1. Al2 C3 Ta1 (P-3m1), (10-10)-plane biaxial strain: -2%: DFT (PBEsol) lowest zone-centre optic mode frequency (negative when imaginary) 93.26 cm⁻¹
2. Cd4 S2 Se1 Te1 (Cm): PET-OMat-S (machine-learned potential) elastic Debye temperature θD 184.3 K
3. Ac1 Cu1 F6 (C2/m): r2SCAN+rVV10 (remark: doubtful) directional harmonic mean hole mass ⟨1/mh*⟩⁻¹ 2.606 m_0
4. AgAlSe2 (P3m1), -1.5% biaxial strain in the (0001) plane: MS2 calculated Eg^dir 1.408 eV [experimental value: unstrained AgAlSe2 (chalcopyrite, I-42d): band gap 2.55 eV]